Calculated properties

formula; case; functional; remark; E_pot − E_pot(slab at rest, projectile at ∞) [eV]
rearranged form of bare β-Si3N4(0001); one impact of a neutral 15 eV Ar atom, incident along the normal, on a line that passes 1.78 Å from N 0.8 Å below the top and 0.46 Å from Si 1.9 Å below the top, slab at 0 K, at the moment of the greatest force on the projectile; r²SCAN+rVV10 on r²SCAN geometries; "not checked against measurements; one trajectory, not a mean"; 9.12
Si(100)-(2×1), with one H on each dimer atom; one impact of a neutral 25 eV He atom, incident along the normal, aimed at a point 0.1 Å from the highest Si atom, on a line that passes 0.58 Å from H 1.4 Å above the top and 0.10 Å from Si at the top, slab at 0 K, at the moment of the greatest force on the projectile; r²SCAN+rVV10 on r²SCAN geometries; "not checked against measurements; one trajectory, not a mean"; 12.47
α-cristobalite SiO₂(101) slab terminated by 2.4 OSiMe3 per nm² and 2.4 OH per nm²; one impact of a neutral 50 eV Ar atom, incident along the normal, on a line that passes 1.79 Å from H 0.4 Å above the top and 1.19 Å from H 0.1 Å below the top, slab at 0 K, at the moment of the greatest force on the projectile; DFT-r2SCAN; "not checked against measurements; one trajectory, not a mean"; 24.61